reaction Cu(acac)2* + H* → Cu(acac)* + Hacac* on Al-terminated θ-CuAl2(001), Hacac: acetylacetone (enol), acac: acetylacetonate; RPBE//rev-vdW-DF2 (remark: a bond is so stretched that an adsorbate may be little more than its pieces; the barrier may be far too high, as the path may not begin at the reactant's lowest pose); activation energy Ea (reference: reactants adsorbed separately): 2.06 eV